{"compound": "tetragonal Zr3GeO8", "space_group": "I-42m", "system": "Re substituting for Ge (Re_Ge), 1 in every 4 substituted", "method": "HSE06", "remark": "doubtful: differences from other cells or methods may come from unequal k-meshes, smearings or other settings", "largest spin moment on one atom [μB]": 0.550}
{"compound": "(11-20) hexagonal CaCdPH surface", "space_group": "P6_3mc", "system": "8.4 Å thick", "method": "HISS", "remark": "doubtful: it includes the strain energy of another functional's geometry", "surface energy [J/m2]": 0.7}
{"compound": "tetragonal Y4Al2O", "space_group": "I4/mmm", "method": "PBEsol", "elastic constant C33 [GPa]": 115.7, "elastic constant C44 [GPa]": 15.66, "Poisson's ratio (Hill average)": 0.301, "longitudinal speed of sound in a polycrystal [km/s]": 5.171, "transverse speed of sound in a polycrystal [km/s]": 2.756, "elastic Debye temperature [K]": 321.2}
{"compound": "Mg2CuGa8", "space_group": "Cmmm", "system": "In substituting for Ga (site 1 of 3), 1 in 24", "method": "N12", "density of states within about 0.4 eV of the Fermi level [states/eV per atom]": 0.371}
{"compound": "rock salt magnesium selenide", "system": "Bi substituting for Se (Bi_Se), 1 in every 27 substituted", "method": "r2SCAN", "lattice constant a [Å]": 5.500, "mean distance from the doped site to its 6 nearest neighbours [Å]": 2.882, "change in volume per atom [%]": 1.499}
{"compound": "orthorhombic TiVO4", "space_group": "Pmma", "method": "HSE06", "remark": "doubtful: it includes the strain energy of another functional's geometry", "formation energy [eV/atom]": -2.9}
{"compound": "rhombohedral Al2B4N5P", "space_group": "R3", "system": "2D slab, 1-layer-thick film", "method": "TASK", "remark": "doubtful", "ionization potential [eV]": 5.4}
{"compound": "(100) orthorhombic Na4TlI5 surface", "space_group": "Immm", "system": "9.1 Å thick", "method": "WC", "electron affinity [eV]": 1.9}
{"compound": "δ-AuSn", "system": "Mo substituting for Au (Mo_Au), 1 in every 16 substituted", "method": "HSE06", "substitution energy [eV]": 1.9}
{"compound": "Fe2Pt2PdNi", "space_group": "Cm", "method": "SevenNet-l3i5 (machine-learned potential)", "lowest optical phonon at the zone centre (negative if imaginary) [cm⁻¹]": 59.14}
{"compound": "tetragonal Hf2RuSi2", "space_group": "P4/mbm", "system": "neutral Si self-interstitial (Si_i), 30-atom supercell", "method": "HSE06", "density of states within about 0.4 eV of the Fermi level [states/eV per atom]": 0.256}
{"compound": "tetragonal Hf4N5", "space_group": "I4/m", "system": "B substituting for N (B_N) (4-fold site), 1 in every 20 substituted", "method": "vdW-DF", "remark": "doubtful: it includes the strain energy of another functional's geometry", "substitution energy [eV]": 4.2}
{"compound": "Sc2Hf3NbN6", "space_group": "C2/m", "system": "P substituting for N (site 1 of 2), 1 in 18", "method": "HSE06", "density of states within about 0.4 eV of the Fermi level [states/eV per atom]": 0.212}
{"compound": "tetragonal LaRuSn3", "space_group": "I4mm", "system": "Sb substituting for Sn (Sb_Sn) (6-fold site), 1 in every 15 substituted", "method": "HSE06", "density of states within about 0.4 eV of the Fermi level [states/eV per atom]": 0.323}
{"compound": "(10-10) rhombohedral PdNiF6 surface", "space_group": "R-3", "system": "5.7 Å thick", "method": "HSE06", "magnetic moment [μB/atom]": 0.1}
{"compound": "aluminium arsenide", "system": "Ni substituting for Al (Ni_Al), 1 in every 16 substituted", "method": "LDA", "remark": "doubtful: it includes the strain energy of another functional's geometry", "substitution energy [eV]": 2.5}
{"compound": "orthorhombic Pt4Pd3Al", "space_group": "Fmmm", "method": "r2SCAN", "volume [Å³/atom]": 15}
{"compound": "monoclinic ordered Hf0.5Zr0.5VS4", "space_group": "C2/m", "method": "r2SCAN", "remark": "doubtful: it includes the strain energy of another functional's geometry", "formation energy [eV/atom]": -1.4}
{"compound": "(10-11) rhombohedral Y2Pt6P surface", "space_group": "R-3m", "system": "14.0 Å thick", "method": "r2SCAN+SOC", "work function [eV]": 4.2}
{"compound": "monoclinic aluminum orthoarsenate", "space_group": "P2_1", "method": "r2SCAN", "electron effective mass [m_e]": 0.55}
{"compound": "rhombohedral Mg2Pb3S3Se2", "space_group": "R-3m", "method": "HSE06", "formation energy [eV/atom]": -0.9}
{"compound": "Pd5Ag4Zn", "space_group": "P4/mmm", "system": "neutral Ag vacancy (site 2 of 2), 40-atom cell", "method": "r2SCAN", "mean outward shift of the defect site's first shell of neighbours [Å]": -0.039, "largest shift of a host atom [Å]": 0.079}
{"compound": "tetragonal TaCu2Al", "space_group": "P4/mmm", "method": "r2SCAN+SOC", "density of states within about 0.4 eV of the Fermi level [states/eV per atom]": 0.472}
{"compound": "hexagonal YPd2Si", "space_group": "P6_3/mmc", "system": "neutral Si vacancy (V_Si), 32-atom cell, μi = μi(pure element)", "method": "r2SCAN", "formation energy [eV]": 2.4}
{"compound": "orthorhombic Zr4TiZn", "space_group": "Cmmm", "method": "r2SCAN+rVV10", "density of states within about 0.4 eV of the Fermi level [states/eV per atom]": 1.219}
{"compound": "(001) orthorhombic NbNi4 surface", "space_group": "Imma", "system": "18.3 Å thick", "method": "MGGAC", "density of states within about 0.2 eV of the Fermi level [states/eV per atom]": 0.637}
{"compound": "triclinic silicon(IV) oxide", "space_group": "P1", "method": "r2SCAN", "median energy of the optical transitions [eV]": 14.36}
{"compound": "YLuO3", "space_group": "Cm", "system": "N substituting for O (site 7 of 9), 1 in 18", "method": "MACE-MPA-0 (machine-learned potential)", "substitution energy [eV]": 4.9}
{"compound": "AuI", "space_group": "Cmme", "system": "Cl substituting for I, 1 in 16", "method": "rVV10", "substitution energy [eV]": 0.0}
{"compound": "tetragonal magnesium aluminium oxide", "space_group": "I4_1/amd", "system": "H substituting for O (H_O), 1 in every 16 substituted", "method": "HSE06", "calculated widest gap near the Fermi level [eV]": 4.701, "calculated gap between filled and empty levels [eV]": 1.610, "net spin moment of the cell [μB]": 1, "largest spin moment on one atom [μB]": 0.107}
{"compound": "(110) tetragonal Hf3Au5 surface", "space_group": "P4/mmm", "system": "9.9 Å thick", "method": "HSE06", "remark": "doubtful: it includes the strain energy of another functional's geometry", "surface energy [J/m2]": 1.3}
{"compound": "Pb6S5Se", "space_group": "Pmmm", "system": "P substituting for S (site 3 of 3), 1 in 10", "method": "r2SCAN", "lattice constant a [Å]": 4.211, "lattice constant b [Å]": 5.998, "lattice constant c [Å]": 12.75, "mean distance from the doped site to its 6 nearest neighbours [Å]": 2.922, "change in volume per atom [%]": -1.032}